DFT results

Sm2HgO4 in C2/m, (001) face by r2SCAN meta-GGA => surface energy 0.6 J/m2
Ta3GaC in Cmcm, (010) surface by r2SCAN meta-GGA => surface energy 2.6 J/m2